Al2GeTe [I-42d] by HSE06+D3 → magnetic moment 0.00 Bohr magnetons per atom
Nb$_2$PdTe$_6$ [#162] by r²SCAN+rVV10 (remark: the magnetic order is undecided) → magnetic moment 0.14 Bohr magnetons per atom